Calculated properties

Q: What does ωB97X-D3(BJ) give for the reactant complex of the gas-phase ligand exchange Cu(dmap)2 + Al(CH3)2Cl → Cu(dmap)Cl + Al(dmap)(CH3)2 (doublet; dmap: 1-dimethylamino-2-propoxide)?
A: The r(Al–O) for the bond made in the reaction is 1.84 Å and the Mayer bond order of the Al–O bond formed in the reaction is 0.61.